Calculated properties

| Formula | Space group | Functional | S-site bond length averaged over the 4 nearest neighbours [Å] |
|---|---|---|---|
| Mg3CdZn4S8 | No. 6 | DFT-PBE | 2.427 |